Simulation summary

Calculations on BeB4O6(OH)2 (#4) with hybrid DFT (HSE06) yield a calculated band gap of 9.41 eV.
Calculations on LaMnHfO5 (#9) with r2SCAN+U yield a volume of 12.3 Å³ per atom.
Calculations on Fe8Rh3Pd (Immm) with DFT (r2SCAN) yield a formation energy of -0.14 eV per atom.
With r2SCAN+rVV10, we obtain for FeP3N6 (P1) a volume of 11.5 Å³ per atom.
With r2SCAN+rVV10, we obtain for LaNbS3 (Pnma) a magnetic moment of 0.00 μB per atom.
Calculations on a (103)-oriented Al2SbAs surface (#122) with DFT (r2SCAN) yield a surface energy of 0.88 J/m².
With DFT (r2SCAN), we obtain for TiW2B4 (#71) a formation energy of -0.69 eV per atom.
With DFT (r2SCAN), we obtain for Mn2Co4SiAs (#11) a largest atomic moment of 3.47 μB, a magnetisation of 1.37 T and a size of the spin polarisation at Fermi level of 28 %.